| crystal | space group | case | functional | remark | result |
|---|---|---|---|---|---|
| Chevrel-phase Mo₆Se₈Sn | - | Sb_{Sn} center, 1 in 4 | r2SCAN+SOC | - | density of states within about 0.4 eV of the Fermi level 0.418 states/eV per atom |
| β1-AlCu₃ | - | - | OFR2 | - | density of states within about 0.4 eV of the Fermi level 0.274 states/eV per atom |
| triclinic Pd₃Te₁₀Zr₂ | P-1 | v_{Te}× center (site 1 of 5), 30-atom cell | r2SCAN+D3(BJ) | doubtful: the average over energy may be far from the value at the Fermi level itself, and can even change the other way | density of states within about 0.4 eV of the Fermi level 0.433 states/eV per atom |
| auricupride (AuCu₃) | - | Cd_{Cu} center, 1 in 24 | DFT-LDA | doubtful | density of states within about 0.4 eV of the Fermi level 0.277 states/eV per atom |
| BaCa3Pd8 | P3m1 | Y substituting for Ca (next to 4 Ca and 12 Pd), 1 in 9 | HSEsol | - | density of states within about 0.4 eV of the Fermi level 0.257 states/eV per atom |
| tetragonal Ag₃Ba₂PdSb₄ | P-4m2 | Hᵢ× center, 30-atom cell | DFT (PBEsol) | doubtful | density of states within about 0.4 eV of the Fermi level 0.352 states/eV per atom |
| Ge5Te6 | C2/m | Sb substituting for Ge (site 1 of 3), 1 in 15 | DFT-LDA | - | density of states within about 0.4 eV of the Fermi level 0.506 states/eV per atom |
| hexagonal B₂Nb | - | Cᵢ× center, 24-atom cell | r2SCAN meta-GGA | - | density of states within about 0.4 eV of the Fermi level 0.282 states/eV per atom |
| tetragonal NbPt₁₄Ta | P4/mmm | v_{Pt}× center (site 5 of 5), 32-atom cell | DFT (PBEsol) | - | density of states within about 0.4 eV of the Fermi level 0.853 states/eV per atom |
| tetragonal AsScSr | P4/nmm | v_{Sc}× center, 48-atom cell | HSE06 hybrid DFT | - | density of states within about 0.4 eV of the Fermi level 0.573 states/eV per atom |
| hexagonal Co₃La₂Ru | P6₃/mmc | - | r2SCAN meta-GGA | - | density of states within about 0.4 eV of the Fermi level 1.234 states/eV per atom |
| rhombohedral CGaHf₂ | R3m | Sn_{Ga} center, 1 in 7 | r2SCAN+SOC | - | density of states within about 0.4 eV of the Fermi level 0.304 states/eV per atom |
| orthorhombic Ge₂PbSe₃ | Cmcm | - | DFT-LDA | - | density of states within about 0.4 eV of the Fermi level 0.208 states/eV per atom |
| hexagonal CNNb₂ | P-6m2 | v_{N}× center (site 1 of 2), 48-atom cell | DFT (PBEsol) | - | density of states within about 0.4 eV of the Fermi level 0.477 states/eV per atom |
| monoclinic CaFe₄La₃O₁₂ | Pm | v_{O}× center (site 7 of 8), 40-atom cell | HSE06 hybrid DFT | - | density of states within about 0.4 eV of the Fermi level 0.012 states/eV per atom; net spin moment of the cell 40 μB; largest spin moment on one atom 4.174 μB |
| A15 GeMo₃ | - | Sb_{Ge} center, 1 in 8 | optPBE-vdW | - | density of states within about 0.4 eV of the Fermi level 0.545 states/eV per atom |
| monoclinic HfMoPt₄Si₆ | Pm | Ge_{Si} center (next to 2 Hf, 2 Mo and 2 Pt), 1 in 12 | rev-vdW-DF2 | - | density of states within about 0.4 eV of the Fermi level 0.285 states/eV per atom |
| tetragonal In₃La₁₂Mg | P4/mmm | - | DFT (PBEsol) | - | density of states within about 0.4 eV of the Fermi level 1.264 states/eV per atom |
| tetragonal Pd₅SiTi | P4/mmm | v_{Pd}× center (11-fold site), 28-atom cell | r2SCAN meta-GGA | - | density of states within about 0.4 eV of the Fermi level 0.544 states/eV per atom |
| monoclinic C₇Hf₄NbTa₂ | C2/m | - | rev-vdW-DF2 | - | density of states within about 0.4 eV of the Fermi level 0.255 states/eV per atom; energy of mixing from Hf4Nb3C7 and Hf4Ta3C7 in the C2/m structure -0.560 meV/atom |
| hexagonal In₂Pt₃ | P6₃/mmc | Sr_{In} center (site 1 of 3), 1 in 16 | MVS | - | density of states within about 0.4 eV of the Fermi level 0.232 states/eV per atom |
| rhombohedral BaMgPdZn | R3m | - | DFT (PBEsol) | - | density of states within about 0.4 eV of the Fermi level 0.553 states/eV per atom |
| cubic CrF₆Na | Fm-3m | Ca_{Na} center, 1 in 4 | v2-sregTM | doubtful: the run may have ended in a false, metastable or unconverged electronic or spin state | density of states within about 0.4 eV of the Fermi level 0.409 states/eV per atom |
| BaPt2Cd4 | P42/mnm | In substituting for Cd, 1 in 16 | HISS | - | density of states within about 0.4 eV of the Fermi level 0.277 states/eV per atom |